Sn4Pd2Ir [R-3m, no. 166]
functional: DFT-r2SCAN
Pd–Sn nearest-neighbor distance: 2.67 angstrom
Ir–Sn nearest-neighbor distance: 2.72 angstrom

Ca2GeSe4 [P21, no. 4]
functional: r2SCAN+rVV10
Ge–Se nearest-neighbor distance: 2.34 angstrom
Ca–Se nearest-neighbor distance: 2.98 angstrom

TaCoFrO2F4 [C2, no. 5]
functional: r2SCAN+U
Ta–O nearest-neighbor distance: 1.80 angstrom
Ta–F nearest-neighbor distance: 1.98 angstrom
Co–O nearest-neighbor distance: 2.00 angstrom
Co–F nearest-neighbor distance: 2.01 angstrom
Fr–F nearest-neighbor distance: 3.13 angstrom

Ta4Zr2C3P3 [C2/c, no. 15]
functional: DFT-r2SCAN
Ta–C nearest-neighbor distance: 2.23 angstrom
Zr–C nearest-neighbor distance: 2.30 angstrom
Ta–P nearest-neighbor distance: 2.59 angstrom

Ga4AuRh5 [P4/mmm, no. 123]
functional: DFT-r2SCAN
Rh–Ga nearest-neighbor distance: 2.50 angstrom
Rh–Au nearest-neighbor distance: 2.84 angstrom

Ru2LaB2 [I4/mmm, no. 139]
functional: DFT-r2SCAN
Ru–B nearest-neighbor distance: 2.11 angstrom
La–B nearest-neighbor distance: 3.09 angstrom

NaSbTeS [R3m]
functional: r2SCAN+rVV10
Sb–S nearest-neighbor distance: 2.83 angstrom
Na–S nearest-neighbor distance: 2.86 angstrom
Sb–Te nearest-neighbor distance: 3.02 angstrom

Zn8Rh4La [I4/mmm, no. 139]
functional: DFT-r2SCAN
Rh–Zn nearest-neighbor distance: 2.56 angstrom
first-neighbor distance r(Zn–Zn): 2.63 angstrom
La–Zn nearest-neighbor distance: 2.95 angstrom